Simulation summary

When a Si vacancy near the interface of HfO2/SiO2 on Si(001) (1.7 Å into the Si from interface 1, the upper (001) face of Si against SiO2, at a site bonded to 4 Si) is calculated with HSE06 (remark: one site in one model; the defect moves or rebonds away from this site), the net spin magnetic moment in charge state +1 is 1 μ_B, the shortest Si-Si distance across the vacancy in charge state +1 is 3.01 Å and the maximum Hirshfeld spin moment on a single atom (Si), charge state +1 is 0.53 μ_B. We ran HSE06 on substitutional Pb on the Sn site in freestanding 1T-SnSe2 monolayer (remark: such sites, shapes and spins missed their lab check) and found that its total spin magnetization for charge state -2 is 0.0 μ_B, its shortest Pb–Se interatomic distance at charge -2 is 2.97 Å and its QB(Pb) at q = -2 is 0.96 e. We ran HSE06 on O_As at an interfacial As dangling bond with three Ga back-bonds in HfO2/GaAs(110) (1.1 Å deep in GaAs from interface 2, the bottom (110) face of GaAs in contact with HfO2) (remark: one site in one model; the defect moves or rebonds away from this site) and found that its net spin magnetic moment in charge state -2 is 0.00 μ_B, its shortest bond length of the O atom, to Ga, charge state -2 is 1.934 Å and its IAO-based partial atomic charge on O at total charge -2 is -0.75 e. When a C vacancy near the interface of SiO2 on 4H-SiC(11-20) (6.9 Å into the 4H-SiC from interface 1, at a site bonded to 4 Si) is calculated with HSE06 (remark: one site in one model), the net spin magnetic moment in charge state -1 is 1 μ_B, the shortest Si-Si distance across the vacancy in charge state -1 is 2.53 Å and the maximum Hirshfeld spin moment on a single atom (Si), charge state -1 is 0.20 μ_B. When an Sb-for-Ge substitution at the (Ge2O)≡Ge• dangling-bond site near Al2O3 on Ge(001) (in the germanium, 0.8 Å away from interface 1 with Al2O3, top (001) face) is calculated with HSE06 (remark: one site in one model), the net spin magnetic moment in charge state -2 is 0.00 μ_B, the shortest bond length of the Sb atom, to Ge, charge state -2 is 2.590 Å and the IAO-based partial atomic charge on Sb at total charge -2 is 0.03 e. We ran HSE06 on interstitial O atom in the vicinity of the a-HfO2/a-InGaZn4O7 interface (position 1.6 Å into a-HfO2 from interface 2, 1 O nearest neighbours at charge +2, 1 Hf + 1 In + 2 Zn nearest neighbours at charge -2) (remark: one site in one model; the defect moves or rebonds away from this site; its depth differs with its charge) and found that its net spin magnetic moment in charge state -1 is 1 μ_B, its shortest bond length of the O atom, to Zn, charge state -1 is 1.971 Å, its IAO-based partial atomic charge on O at total charge -1 is -1.06 e and its maximum Hirshfeld spin moment on a single atom (O), charge state -1 is 0.47 μ_B. We ran HSE06 on interstitial O atom in the vicinity of the a-HfO2/a-In3GaZn2O8 interface (z = 5.1 Å into a-HfO2 (z = 0 at interface 1), bonding neighbors: q = +2, 3 Hf + 1 O, and q = -2, 3 Hf) (remark: one site in one model; the defect moves or rebonds away from this site) and found that its net spin magnetic moment in charge state -1 is 1 μ_B, its shortest bond length of the O atom, to Hf, charge state -1 is 2.098 Å, its IAO-based partial atomic charge on O at total charge -1 is -0.81 e and its maximum Hirshfeld spin moment on a single atom (O), charge state -1 is 0.69 μ_B. We ran HSE06 on carbon on the oxygen site with added hydrogen near the interface of a-HfO2 on a-In2O3 (d_int = 6.4 Å (in a-In2O3, from interface #1)) (remark: one site in one model) and found that its net spin magnetic moment in charge state +4 is 1 μ_B and its maximum Hirshfeld spin moment on a single atom (C), charge state +4 is 0.33 μ_B. When one H2 molecule on free-standing monolayer 1H-MoS2 with two neighbouring S vacancies in the upper face (dissociated and chemisorbed) is calculated with HSE06-D3(BJ) on r2SCAN+rVV10 geometries (remark: one such state, which may not be the lowest), the M_tot (spin) is 2 μ_B and the calculated Γ-point band gap (79-atom sheet supercell) is 0.96 eV. We ran r2SCAN+rVV10 on free-standing graphene with a 16-atom hole (four rings, fused as in pyrene) whose 10 rim atoms are replaced by O (in a periodic sheet of 112 atoms) and found that its M_tot (spin) is 0.00 μ_B, its radius of the widest straight channel through the sheet (to the nuclei) is 3.94 Å, its out-of-plane buckling is 0.00 Å and its largest displacement of an atom as the defect relaxes is 0.09 Å. We ran HSE06 on a single germanium vacancy near the boundary between SiO2 and (001) Si0.5Ge0.5 pseudomorphically strained to silicon (at a depth of 3.7 Å in the Si0.5Ge0.5 from interface 1, with 1 Ge + 3 Si as nearest neighbors) (remark: one site in one model) and found that its net spin magnetic moment in charge state -1 is 1 μ_B, its shortest Si-Si distance across the vacancy in charge state -1 is 2.55 Å and its maximum Hirshfeld spin moment on a single atom (Si), charge state -1 is 0.30 μ_B. We ran HSE06 on an N vacancy near the interface of HfO2 on GaN(0001) (4.1 Å into the GaN from interface 1, the Ga face, (0001), of GaN against HfO2, at a site bonded to 4 Ga) (remark: one site in one model) and found that its net spin magnetic moment in charge state -1 is 0.00 μ_B and its shortest Ga-Ga distance across the vacancy in charge state -1 is 2.64 Å.